Simulation summary

| Crystal | Symmetry | System | Functional | Remark | Result |
|---|---|---|---|---|---|
| Sr2AuZn4Al3 | P-4m2, no. 115 | V_Sr^0, 40-atom cell | r2SCAN+SOC | - | DOS within ~0.4 eV of EF 0.388 states/eV per atom |
| kesterite CZGS | I-4, no. 82 | Ir_Ge, 1 in 4 | r²SCAN | - | unit cell dimension a 5.318 angstrom; lattice parameter c 10.45 angstrom; avg. dopant–NN distance (4 neighbors) 2.267 angstrom; change in average atomic volume -0.324 % |
| γ2-Mn5Al8 | R3m, no. 160 | Si_Mn (next to 6 Al and 6 Mn), 1 in 10 | GGA-PBEsol | doubtful | DOS within ~0.4 eV of EF 0.635 states/eV per atom; DOS spin polarization near EF -1.77 %; total magnetic moment per cell 2.279 μ_B; largest on-site spin moment 1.430 μ_B |
| ZrCoGe(100) surface | P4/nmm, no. 129 | 5.7 Å film | MS0 | doubtful: it includes the strain energy of another functional's geometry | surface energy γ 2.30 J m-2 |
| BaAuGa2(11-20) surface | R-3m, no. 166 | 4.4 Å film | r²SCAN | - | ⟨dNN⟩ 2.829 angstrom; slab thickness d between the centres of the outermost atoms 2.460 angstrom; shortest interatomic distance 2.584 angstrom |
| LaAuIn(010) surface | Pnma, no. 62 | 9.6 Å film | r²SCAN | - | EA 3.50 eV |
| Ti5V2C3 | R-3m, no. 166 | - | r2SCAN+D3(BJ)-ATM | - | DOS within ~0.4 eV of EF 0.786 states/eV per atom |
| NbPtSi(010) surface | Pnma, no. 62 | 5.7 Å film | DFT-LDA | - | DOS within ~0.2 eV of EF 0.845 states/eV per atom |
| Sn4Ge10SiC | P1, no. 1 | - | r²SCAN | - | formation energy from the elements 0.18 eV per atom |
| PdPt2Sb2 | R-3m | - | GGA-PBEsol | - | DOS within ~0.4 eV of EF 0.383 states/eV per atom |
| Cd8Se7Te | Pm, no. 6 | S_Se (site 4 of 5), 1 in 14 | DD-RSH-CAM+SOC | - | calculated widest band gap in the vicinity of the Fermi level 1.451 eV; calculated energy gap between occupied and unoccupied states 1.451 eV |
| Mo2CrIr5 | Amm2 | neutral Cr-on-Mo antisite (next to 2 Cr, 8 Ir and 2 Mo), 32-atom cell, from the pure elements | HSE | doubtful: it includes the strain energy of another functional's geometry | ΔEf 1.62 eV |
| Fe5Si3 | P6_3/mcm, no. 193 | Au_Si, 1 in 12 | HSEsol | - | DOS within ~0.4 eV of EF 0.258 states/eV per atom; DOS spin polarization near EF -36.99 %; total magnetic moment per cell 47.6 μ_B; largest on-site spin moment 3.118 μ_B |
| BaNiGe | Pnma, no. 62 | Si_Ge, 1 in 8 | r2SCAN+SOC | - | DOS within ~0.4 eV of EF 0.567 states/eV per atom |
| TlAt | Fm-3m | (001) surface, 3.5 Å film | GGA-PBEsol | - | ionization potential 4.95 eV |
| BaSrAl2(110) surface | Cmcm, no. 63 | 8.8 Å film | rev-vdW-DF2 | - | DOS within ~0.2 eV of EF 1.154 states/eV per atom |
| Mg4Rh2PtAu(10-10) surface | R-3m, no. 166 | 3.8 Å film | MACE-MPA-0 (machine-learned potential) | - | surface energy γ 1.35 J m-2 |
| IrCoGe4 | P4/mmm, no. 123 | - | r²SCAN | - | atomic volume 15.9 Å³ per atom |
| β-copper(II) pyrovanadate | C2/c, no. 15 | - | HSE | not the ground state | formation energy from the elements -1.83 eV per atom |
| Mg4NiCu2 | R-3m | - | SevenNet-l3i5 (machine-learned potential) | - | incompressibility 61 GPa |
| bismuth indate(010) surface | Pna2_1, no. 33 | 11.3 Å film | r2SCAN+D3(BJ) | - | ionization potential 5.80 eV |
| YInI6 | - | V_Y^0 in a sheet, 32-atom cell | HSE12s | - | ionization potential 6.98 eV |
| MoSn2O6 | P4_2/mnm, no. 136 | F_O (site 1 of 2), 1 in 24 | DFT-LDA | doubtful: the moment doesn't fit the electron count, so bands are partly filled on this k-mesh | total magnetic moment per cell 6.525 μ_B; largest on-site spin moment 1.962 μ_B |
| PdZrMoSe6 | Cm, no. 8 | B_i^0, 27-atom cell | HSEsol | - | DOS within ~0.4 eV of EF 0.213 states/eV per atom |
| CdGa2Se2Te2 | P1, no. 1 | Pb_Ga (site 1 of 2), 25% Pb | r²SCAN | - | unit cell dimension a 5.996 angstrom; cell parameter along the b axis 5.991 angstrom; lattice parameter c 7.274 angstrom; avg. dopant–NN distance (4 neighbors) 2.936 angstrom; change in average atomic volume 3.610 % |
| Nb2W2S5Te3 | P3m1 | neutral S-on-Te antisite (site 2 of 3), 36-atom cell | optB88-vdW | - | DOS within ~0.4 eV of EF 0.454 states/eV per atom |
| Y8FeGa2(100) surface | C2/m, no. 12 | 8.5 Å film | HSE | - | WF 3.08 eV |
| La2IrIn8 | Cmmm | Zr substituting for La, 1 in 6 | HSE | - | DOS within ~0.4 eV of EF 0.325 states/eV per atom |
| RuPd5GeSi2 | Amm2 | neutral Pd vacancy (site 1 of 3), 36-atom cell, from the pure elements | HSE | doubtful: it includes the strain energy of another functional's geometry | ΔEf 1.69 eV |
| Zr5Sb3 | P6_3/mcm, no. 193 | - | HSE | - | DOS within ~0.4 eV of EF 0.698 states/eV per atom |
| Ba3Ag7In2 | R-3m, no. 166 | - | GGA-PBEsol | - | calculated energy gap 0.00 eV |
| RbCrCl3 | C2/c, no. 15 | Fe_Cr (site 2 of 2), 1 in 8 | r²SCAN | not the ground state | substitution energy 0.81 eV |